DFT results

At the rev-vdW-DF2 level, the (100) surface of BaTeI [C2/m] shows an ionisation energy of 4.9 eV.
At the r²SCAN+rVV10 level, the monoclinic Ce<sub>2</sub>N<sub>2</sub>Po(001) surface [C2/m] shows an ionisation energy of 4.4 eV.